Relaxed structures from a DFT study of Te on As's site in Al4Sb3As (P-43m)

They can include metastable forms and reference structures, such as a clean host or a free molecule. Learned potentials proposed many of the starting structures, and made any amorphous part.

A periodic cell (Al24As5Sb18Te, charge +1), relaxed in r2SCAN+rVV10:
48
Lattice="-6.0351 -6.0351 6.0351 -6.0351 6.0351 6.0351 -6.0351 0 -12.0703" pbc="T T T"
Al -7.462 1.431 -7.473
Sb -9.012 -2.982 -6.068
As -6.024 0.004 -6.036
Sb -9.017 2.992 -6.008
Al -7.464 -1.43 -4.587
Al -10.619 1.433 -4.593
Al -4.595 1.464 -4.605
Al -10.477 -4.44 -4.451
Sb -3.048 -0.026 -3.056
Sb -12.093 -2.981 -2.985
Sb -6.039 -3.017 -3.024
Sb -15.052 0.032 -3.05
Sb -9.052 -0.003 -3.023
Sb -12.039 2.99 -2.99
Al -4.613 -1.439 -1.454
Al -7.49 1.459 -1.464
Al -10.612 -1.429 -1.431
Al -13.49 1.428 -1.424
Al -10.62 4.593 -1.429
Sb -9.051 -3.013 -0.005
As -12.05 0.006 0.018
As -6.052 0.006 -0.026
Sb -9.053 3.015 -0.005
Al -13.488 -1.441 1.443
Al -7.489 -1.429 1.423
Al -4.61 1.43 1.413
Al -7.482 4.591 1.419
Al -10.614 1.46 1.456
Sb -12.067 -3.017 3.015
Sb -6.008 -2.981 2.976
Sb -15.054 -0.028 3.044
Sb -9.052 -0.003 3.013
Sb -3.047 0.032 3.034
Sb -6.062 2.991 2.98
Al -7.619 -4.445 4.442
Al -10.637 -1.431 4.577
Al -4.6 -1.434 4.598
Al -7.482 1.434 4.582
Al -13.508 1.461 4.598
As -12.078 0.002 6.027
As -6.033 0.01 6.029
Sb -9.086 2.993 5.998
Sb -9.086 -2.983 6.056
Al -7.463 -1.436 7.461
Al -10.639 1.431 7.463
Al -7.619 4.449 7.613
Al -10.481 -1.583 10.482
Te -12.067 0.003 12.065

A periodic cell (Al48As11Sb36Te, charge +1), relaxed in r2SCAN+rVV10:
96
Lattice="6.0351 12.0703 6.0351 6.0351 6.0351 -12.0703 -6.0351 12.0703 -6.0351" pbc="T T T"
Sb 0.026 15.055 -15.053
Al 1.444 16.66 -13.492
As 0.005 12.072 -12.067
Sb -3.015 15.088 -12.071
Sb 3.021 15.087 -12.066
As 0 18.103 -12.055
Sb 3.017 21.122 -12.07
Sb 2.986 9.085 -12.043
Al 4.593 10.645 -10.625
Al 1.452 13.517 -10.622
Al -1.45 16.652 -10.615
Al 4.589 16.66 -10.621
Al 1.452 19.556 -10.616
Al 4.582 22.69 -10.618
Sb 0.001 9.052 -9.052
Sb -2.984 12.094 -9.084
Sb 3.018 12.073 -9.051
Sb 0.006 15.085 -9.056
Sb 6.031 15.086 -9.053
Sb 3.019 18.103 -9.055
Sb 6.037 21.125 -9.054
Sb 3.016 24.141 -9.051
Sb 2.987 6.058 -9.02
Sb 6.011 9.083 -9.019
Al 4.591 7.477 -7.459
Al 1.456 10.617 -7.487
Al 7.485 10.64 -7.461
Al -1.423 13.512 -7.48
Al 4.587 13.518 -7.48
Al 1.453 16.652 -7.488
Al 7.458 16.662 -7.477
Al 4.583 19.556 -7.491
Al 1.451 22.686 -7.487
Al 7.469 22.708 -7.49
Al 4.58 25.571 -7.466
Sb -2.983 15.118 -6.06
Sb 9.018 15.055 -6.06
As 0.004 6.037 -6.03
Sb -2.982 9.02 -6.01
Sb 3.015 9.05 -6.031
As 0.016 12.068 -6.036
As 6.023 12.069 -6.025
Sb 3.018 15.087 -6.037
As 0.011 18.104 -6.048
As 6.021 18.106 -6.034
Sb 3.024 21.125 -6.036
Al 1.45 7.482 -4.583
Al -1.421 10.625 -4.592
Al 4.583 10.617 -4.583
Al 1.456 13.52 -4.584
Al 7.463 13.503 -4.576
Al -1.424 16.675 -4.586
Al 4.584 16.651 -4.585
Al 1.46 19.539 -4.607
Al 7.463 19.546 -4.592
Al 4.607 22.686 -4.602
Al -4.442 13.659 -4.443
Al 10.48 16.511 -4.444
Sb 0.028 3.049 -3.05
Sb -0.025 21.09 -3.053
Sb -3.015 6.033 -3.016
Sb 3.021 6.038 -3.017
Sb 0.007 9.052 -3.015
Sb 6.035 9.052 -3.018
Sb -2.985 12.04 -2.987
Sb 3.017 12.068 -3.017
Sb 0.002 15.087 -3.02
Sb 6.035 15.09 -3.013
Sb -3.017 18.1 -3.019
Sb 3.021 18.106 -3.021
Al 1.592 22.547 -1.591
Al -1.45 7.489 -1.451
Al 4.58 13.521 -1.452
Al 1.453 16.654 -1.454
Al 4.604 19.536 -1.455
Al 1.446 4.609 -1.443
Al 4.592 7.483 -1.449
Al 1.45 10.624 -1.447
Al -1.433 13.523 -1.434
Al 7.469 16.651 -1.429
Al -1.443 19.531 -1.444
As 0.002 6.047 0.001
Sb 3.019 9.05 -0.005
As 0.002 12.066 0.001
As 6.037 12.071 -0.015
Sb 3.017 15.089 0.001
As 0.001 18.091 0
Te 0 24.137 0
Al 4.594 10.627 1.422
Al 1.435 13.522 1.435
Al 7.48 13.511 1.426
Al 4.582 16.672 1.433
Al 1.444 19.532 1.444
Al 1.454 7.489 1.453
Sb 2.988 12.041 2.987
Al 4.445 13.661 4.444

A periodic cell (Al24As5Sb18Te, charge +1), relaxed in HSE06:
48
Lattice="-6.0351 -6.0351 6.0351 -6.0351 6.0351 6.0351 -6.0351 0 -12.0703" pbc="T T T"
Al -7.465 1.434 -7.476
Sb -9.012 -2.982 -6.068
As -6.024 0.003 -6.036
Sb -9.017 2.993 -6.009
Al -7.467 -1.433 -4.583
Al -10.616 1.436 -4.589
Al -4.591 1.467 -4.602
Al -10.473 -4.438 -4.447
Sb -3.048 -0.025 -3.056
Sb -12.093 -2.981 -2.985
Sb -6.039 -3.017 -3.024
Sb -15.052 0.033 -3.05
Sb -9.052 -0.003 -3.023
Sb -12.039 2.99 -2.99
Al -4.61 -1.442 -1.458
Al -7.493 1.461 -1.467
Al -10.609 -1.432 -1.435
Al -13.494 1.43 -1.428
Al -10.617 4.59 -1.433
Sb -9.051 -3.012 -0.005
As -12.05 0.006 0.018
As -6.052 0.006 -0.026
Sb -9.053 3.015 -0.005
Al -13.492 -1.444 1.447
Al -7.492 -1.432 1.427
Al -4.607 1.433 1.416
Al -7.485 4.588 1.423
Al -10.61 1.462 1.46
Sb -12.067 -3.017 3.015
Sb -6.008 -2.981 2.976
Sb -15.054 -0.027 3.044
Sb -9.052 -0.002 3.013
Sb -3.047 0.033 3.034
Sb -6.062 2.991 2.98
Al -7.623 -4.443 4.439
Al -10.634 -1.434 4.574
Al -4.596 -1.437 4.594
Al -7.486 1.437 4.579
Al -13.511 1.464 4.594
As -12.078 0.002 6.027
As -6.033 0.01 6.029
Sb -9.086 2.994 5.998
Sb -9.086 -2.982 6.055
Al -7.467 -1.439 7.465
Al -10.636 1.434 7.466
Al -7.622 4.446 7.617
Al -10.478 -1.586 10.478
Te -12.067 0.003 12.065

A periodic cell (Al24As5Sb18Te, net moment 1 μB), relaxed in HSE06:
48
Lattice="-6.0351 -6.0351 6.0351 -6.0351 6.0351 6.0351 -6.0351 0 -12.0703" pbc="T T T"
Al -7.468 1.434 -7.48
Sb -9.007 -2.981 -6.071
As -6.026 -0.002 -6.038
Sb -9.01 2.992 -6.009
Al -7.463 -1.43 -4.58
Al -10.623 1.454 -4.595
Al -4.594 1.451 -4.601
Al -10.479 -4.423 -4.451
Sb -3.04 -0.022 -3.052
Sb -12.096 -2.978 -2.98
Sb -6.04 -3.02 -3.023
Sb -15.053 0.027 -3.048
Sb -9.058 -0.002 -3.032
Sb -12.04 2.99 -2.984
Sb -6.033 3.016 -3.018
Al -4.611 -1.438 -1.465
Al -7.496 1.448 -1.468
Al -10.604 -1.428 -1.431
Al -13.495 1.43 -1.428
Al -10.612 4.595 -1.43
Sb -9.054 -3.017 -0.003
As -12.049 0.001 0.019
As -6.051 0 -0.03
Sb -9.053 3.015 -0.004
Al -7.496 -1.429 1.421
Al -4.604 1.43 1.417
Al -7.488 4.593 1.42
Al -13.489 -1.439 1.453
Al -10.608 1.449 1.461
Sb -6.003 -2.977 2.968
Sb -15.059 -0.023 3.038
Sb -9.043 -0.001 3.019
Sb -3.051 0.026 3.037
Sb -6.06 2.989 2.972
Al -7.619 -4.423 4.441
Al -4.442 4.433 4.443
Al -10.636 -1.429 4.57
Al -4.601 -1.447 4.6
Al -13.512 1.45 4.594
Al -7.478 1.453 4.584
Te -6.034 -6.013 6.031
As -12.076 -0.003 6.026
As -6.035 0.02 6.032
Sb -9.09 2.993 5.996
Sb -9.092 -2.981 6.059
Al -7.464 -1.448 7.462
Al -10.633 1.435 7.468
Al -7.624 4.432 7.618

A periodic cell (Al24As5Sb18Te, charge +1), relaxed in DD-RSH-CAM:
48
Lattice="-6.0351 -6.0351 6.0351 -6.0351 6.0351 6.0351 -6.0351 0 -12.0703" pbc="T T T"
Al -7.465 1.433 -7.475
Sb -9.012 -2.982 -6.068
As -6.024 0.004 -6.036
Sb -9.017 2.993 -6.009
Al -7.466 -1.432 -4.584
Al -10.617 1.435 -4.59
Al -4.592 1.466 -4.603
Al -10.474 -4.438 -4.448
Sb -3.048 -0.025 -3.056
Sb -12.093 -2.981 -2.985
Sb -6.039 -3.017 -3.024
Sb -15.052 0.033 -3.05
Sb -9.052 -0.003 -3.023
Sb -12.039 2.99 -2.99
Al -4.61 -1.442 -1.457
Al -7.493 1.461 -1.466
Al -10.61 -1.431 -1.434
Al -13.493 1.429 -1.427
Al -10.618 4.591 -1.432
Sb -9.051 -3.012 -0.005
As -12.05 0.006 0.018
As -6.052 0.006 -0.026
Sb -9.053 3.015 -0.005
Al -13.491 -1.443 1.446
Al -7.492 -1.431 1.426
Al -4.607 1.432 1.415
Al -7.485 4.589 1.422
Al -10.611 1.461 1.459
Sb -12.067 -3.017 3.015
Sb -6.008 -2.981 2.976
Sb -15.054 -0.027 3.044
Sb -9.052 -0.003 3.013
Sb -3.047 0.033 3.034
Sb -6.062 2.991 2.98
Al -7.622 -4.444 4.439
Al -10.635 -1.433 4.575
Al -4.597 -1.436 4.595
Al -7.485 1.436 4.58
Al -13.51 1.463 4.595
As -12.078 0.002 6.027
As -6.033 0.01 6.029
Sb -9.086 2.994 5.998
Sb -9.086 -2.982 6.055
Al -7.466 -1.438 7.464
Al -10.637 1.433 7.465
Al -7.622 4.446 7.616
Al -10.479 -1.586 10.479
Te -12.067 0.003 12.065

A periodic cell (Al24As5Sb18Te, net moment 1 μB), relaxed in DD-RSH-CAM:
48
Lattice="-6.0351 -6.0351 6.0351 -6.0351 6.0351 6.0351 -6.0351 0 -12.0703" pbc="T T T"
Al -7.467 1.433 -7.479
Sb -9.007 -2.981 -6.071
As -6.026 -0.002 -6.038
Sb -9.01 2.992 -6.009
Al -7.462 -1.429 -4.58
Al -10.624 1.453 -4.595
Al -4.595 1.451 -4.601
Al -10.48 -4.423 -4.452
Sb -3.04 -0.022 -3.052
Sb -12.096 -2.978 -2.98
Sb -6.04 -3.02 -3.023
Sb -15.053 0.027 -3.048
Sb -9.058 -0.002 -3.032
Sb -12.04 2.99 -2.984
Sb -6.033 3.016 -3.018
Al -4.611 -1.437 -1.464
Al -7.495 1.447 -1.467
Al -10.605 -1.427 -1.43
Al -13.495 1.429 -1.427
Al -10.613 4.596 -1.429
Sb -9.054 -3.017 -0.003
As -12.049 0.001 0.019
As -6.051 0 -0.03
Sb -9.053 3.014 -0.004
Al -7.495 -1.428 1.42
Al -4.605 1.43 1.416
Al -7.487 4.594 1.419
Al -13.488 -1.439 1.452
Al -10.609 1.448 1.46
Sb -6.003 -2.977 2.968
Sb -15.059 -0.023 3.038
Sb -9.043 -0.001 3.019
Sb -3.051 0.026 3.037
Sb -6.06 2.989 2.972
Al -7.618 -4.424 4.442
Al -4.443 4.434 4.444
Al -10.637 -1.428 4.571
Al -4.602 -1.446 4.601
Al -13.511 1.449 4.595
Al -7.477 1.453 4.585
Te -6.034 -6.013 6.031
As -12.076 -0.003 6.026
As -6.035 0.02 6.032
Sb -9.09 2.993 5.996
Sb -9.092 -2.981 6.059
Al -7.464 -1.447 7.462
Al -10.634 1.434 7.467
Al -7.623 4.433 7.617
